Compound; Space group; Case; Functional; Remark; Result
Ti3TaAl8; Imm2; (010) in-plane biaxial strain of -2%; EAM (force field); doubtful: it relaxed to a cell whose proportions differ from the given one's by over 8%; volume 17.0 Å3/atom
Al4PAs2Sb; Pm; (010) in-plane biaxial strain of -1.5%; MS2; -; calculated direct gap E_g,dir 1.223 eV
ZrVS4; P-6m2; -; PBE; -; magnetic moment 0.13 Bohr magnetons per atom
ZrTi3Si4; Pmm2; -; revPBE; -; DOS near E_F (about ±0.2 eV) 0.488 states/eV per atom